Q: What does one-shot HSE06 on r²SCAN+rVV10 orbitals and geometries give for a free-standing (111) film of 8 cation layers cut from polar orthorhombic (Pca21) Hf0.5Zr0.5O2 (polar axis c, Hf and Zr in alternate planes, with 4 × (O replaced by 2 F) on each face per 45 Å² cell) (remark: not checked against measurements; includes the effect of the field from its faces' net charge)?
A: The area-normalized excess energy ΔE/2A (average of both faces, relative to the crystal and free HF and H2O at 0 K) is -0.839 J/m^2 and the relative energy (references: monoclinic P21/c bulk, free HF and free H2O, 0 K) is -82.5 meV per cation.

Task: estimate the LDA on r²SCAN+rVV10 geometries result for a free-standing HfO2 slab (parent phase: cubic Fm-3m, orientation: (111), cation layers: 5) (2 H2O adsorbed on each surface per 44 Å² cell) (remark: not checked against measurements; the film left that phase as it relaxed, and what it became depends on the search).
Answer: slab energy in excess of the bulk crystal and free H2O at 0 K, divided by the total area of both surfaces -0.023 J/m^2 and excess energy over the bulk monoclinic (P21/c) polymorph and free H2O molecules at 0 K 159.6 meV per cation